Computed values

r2SCAN meta-GGA run on Ca3BSbO3 (space group P63/mmc) finished: lowest q = 0 optical phonon frequency ν_opt (minus sign if imaginary) = 74.76 1/cm, directionally averaged lattice thermal conductivity κ_L at 300 K = 2.815 W m⁻¹ K⁻¹, phonon thermal conductivity perpendicular to the c-axis at 300 K = 2.609 W m⁻¹ K⁻¹, κ_l,avg (300 K, no isotope scattering) = 2.847 W m⁻¹ K⁻¹
HSEsol run on Sc₂ZrZn₃ (space group #123) finished: calculated band gap = 0.00 eV